DFT results

Task: estimate the derived from perturbation theory for the dielectric response (r2SCAN) result for AlOI (space group Pmmn, no. 59).
Answer: in-plane birefringence 0.299

Q: What does r2SCAN give for PaPt3 (space group Pm-3m, no. 221)?
A: The volume per atom is 18 A^3/atom.

Q: What does r2SCAN+rVV10 give for CsTiOF3 (space group P-62m)?
A: The E_f is -3.5 eV per atom.

Task: estimate the r2SCAN, from the optical spectrum result for Ca3Pd2PtP3 (space group P-62m, no. 189).
Answer: plasma frequency of the conduction electrons 5.29 eV

Task: estimate the r2SCAN+rVV10 result for Ba2SbCl (space group R-3m, no. 166).
Answer: E_f -1.9 eV per atom

Task: estimate the HSE06 result for NH4GaF4 (space group I-4c2, no. 120).
Answer: calculated band gap Eg 8.1 eV

Task: estimate the HSE06 result for CaCdSn2O6 (space group R3, no. 146).
Answer: volume per atom 13 A^3/atom

Q: What does r2SCAN+rVV10 give for La3Si3H2 (space group Cmcm, no. 63)?
A: The volume per atom is 20 A^3/atom.

Q: What does HSE06+D3 give for NaZnSb (space group Pnma, no. 62)?
A: The calculated smallest valence-to-conduction band separation at the same k-point is 0.87 eV, the calculated density is 5.30 g/cm³ and the energy relative to the most stable decomposition products is 8 meV/atom.

Q: What does r2SCAN give for LiBC2 (space group Cmcm, no. 63)?
A: The E_f is -0.3 eV per atom.

Task: estimate the r2SCAN, for one domain at 0 K result for Sr4Ga3Al3O12Te (space group P-43n, no. 218).
Answer: unsigned longitudinal piezoelectric modulus d in the c direction 0.0 pC/N

Task: estimate the r2SCAN+U result for K2NaVF6 (space group Fm-3m).
Answer: calculated smallest valence-to-conduction band separation at the same k-point 1.87 eV

Task: estimate the r2SCAN+D4 result for Bi2B3N3Te4 (space group P321, no. 150).
Answer: volume per atom 24 A^3/atom

Q: What does r2SCAN give for LaRhSi3 (space group I4mm, no. 107)?
A: The E_f is -0.9 eV per atom.

Q: What does PBEsol give for CaGaSi (space group P-6m2)?
A: The London penetration depth λL in the clean limit is 69 nm, the intrinsic coherence length ξ0 is 59 nm, the relative spread of the superconducting gap Δk across the Fermi surface is 84 % and the λep⟨(ħω)²⟩ is 208 meV².

Task: estimate the HSE06, on the structure from r2SCAN, of the electrons alone, at long wavelengths result for K2ZnF4 (space group I4/mmm, no. 139).
Answer: birefringence at the HSE06 level 0.005 and n (HSE06) 1.426